## amorphous In-Zn oxide (In:Zn = 1:5), Zn atom (bonded to 5 O; to 4 O without the defect; 2.41 Å from the defect) at interstitial H (charge -1; as a hydroxyl; nearest metals Zn at 2.4 Å, Zn at 2.4 Å, Zn at 2.7 Å, Zn at 2.7 Å and Zn at 3.0 Å)
HSE06 on r²SCAN geometries results
remark: such values missed their lab check; a learned potential made the glass; it may ionize in a larger cell; metals trap two of the electrons, and in HSE06 such forms are almost never as stable as charge +1; includes a lasting rearrangement of the glass
quadrupole coupling C_Q of ⁶⁷Zn: -7.6 MHz